{"compound": "low-density a-InGaZnO4 (ρ = 5.24 g/cm³)", "system": "O atom (bonded to 2 In and 2 Zn; 2.65 Å from the defect) at interstitial H (charge -1; as H on metal; nearest metals In at 1.8 Å, Zn at 2.0 Å, Zn at 2.4 Å, Zn at 2.5 Å and In at 3.2 Å)", "method": "LAK on r²SCAN geometries", "remark": "such values missed their lab check; a learned potential made the glass; usually not the lowest form at this charge", "¹⁷O quadrupole coupling C_Q (eQV_zz/h) [MHz]": -1.85}
{"compound": "a-InGaZnO (In:Ga:Zn = 1:3:6)", "system": "O atom (bonded to 2 In and 2 Zn; 3.93 Å from the defect) at an O vacancy holding two H (charge +2; as one H on metal and a hydroxyl; the missing O was bonded to 1 In, 1 Ga and 2 Zn; nearest metals Ga at 1.9 Å, Zn at 2.0 Å, Zn at 2.2 Å, In at 3.1 Å and Ga at 3.5 Å)", "method": "LAK on r²SCAN geometries", "remark": "such values missed their lab check; a learned potential made the glass; the sign means little, as η is near 1", "¹⁷O quadrupole coupling C_Q (eQV_zz/h) [MHz]": -1.31}
{"compound": "amorphous In-Ga-Zn oxide (In:Ga:Zn = 2:3:1)", "system": "O atom (bonded to 3 Ga at 1.87 to 1.99 Å), defect-free, quenched sample 2", "method": "LAK on r²SCAN geometries", "remark": "such values missed their lab check; a learned potential made the glass", "¹⁷O quadrupole coupling C_Q (eQV_zz/h) [MHz]": 5.29}
{"compound": "a-InGaZnO (In:Ga:Zn = 2:1:1)", "system": "O atom (bonded to 1 In and 2 Ga; 3.49 Å from the defect) at an O vacancy (charge +2; the missing O was bonded to 1 In and 2 Ga; nearest metals In at 2.1 Å, Ga at 2.6 Å, Ga at 2.7 Å, Zn at 3.2 Å and In at 3.3 Å)", "method": "HSE06 on r²SCAN geometries", "remark": "such values missed their lab check; a learned potential made the glass", "¹⁷O quadrupole coupling C_Q (eQV_zz/h) [MHz]": 4.55}
{"compound": "a-InGaZnO (In:Ga:Zn = 4:2:3)", "system": "O atom (bonded to 2 In, 1 Ga and 1 Zn; 3.57 Å from the defect) at interstitial H (charge -1; as a hydroxyl; nearest metals In at 2.4 Å, In at 2.5 Å, Ga at 2.9 Å, Ga at 2.9 Å and In at 3.1 Å)", "method": "HSE06 on r²SCAN geometries", "remark": "such values missed their lab check; a learned potential made the glass; it may ionize in a larger cell; metals trap two of the electrons, and in HSE06 such forms are almost never as stable as charge +1; includes a lasting rearrangement of the glass", "¹⁷O quadrupole coupling C_Q (eQV_zz/h) [MHz]": 3.43}
{"compound": "a-InGaZnO (In:Ga:Zn = 1:3:2)", "system": "O atom (bonded to 2 Ga and 1 Zn; 3.85 Å from the defect) at an O vacancy holding one H (charge +1; as H on metal; the missing O was bonded to 1 In, 1 Ga and 1 Zn; nearest metals Zn at 1.8 Å, In at 2.2 Å, Ga at 2.7 Å, Zn at 3.3 Å and Zn at 3.7 Å)", "method": "LAK on r²SCAN geometries", "remark": "such values missed their lab check; a learned potential made the glass", "¹⁷O quadrupole coupling C_Q (eQV_zz/h) [MHz]": 3.78}
{"compound": "a-InGaZnO (In:Ga:Zn = 5:1:3)", "system": "O atom (bonded to 3 In and 1 Zn; 2.69 Å from the defect) at interstitial H (charge +1; as a hydroxyl; nearest metals Zn at 2.4 Å, In at 2.5 Å, In at 2.8 Å, In at 3.0 Å and In at 3.1 Å)", "method": "DFT-r2SCAN", "remark": "such values missed their lab check; a learned potential made the glass", "¹⁷O quadrupole coupling C_Q (eQV_zz/h) [MHz]": 1.99, "η_Q": 0.74}